Calculated properties

## rhombohedral Al2BiLuO6 in R3, +2.4% biaxial strain in the (0001) plane
PBEsol results
harmonic mean of the directional hole effective masses: 1.572 m₀

## tetragonal HfSrS3 in P4mm
r2SCAN results
remark: doubtful
harmonic mean of the directional hole effective masses: 0.795 m₀